First-principles data

At the r²SCAN+rVV10 level, Co/Au(111) (single adatom, 1.5% biaxial tensile strain) shows a d_TS(ad–Au), shortest, lowest-barrier hop of 2.45 angstrom, an adatom height at the transition state of the easiest hop, relative to the clean surface's outermost atom of 1.66 angstrom, a Bader charge at the saddle point of the lowest-barrier hop of 0.50 e and an absolute Hirshfeld spin moment of the adatom at the saddle point of the easiest hop of 2.18 Bohr magnetons.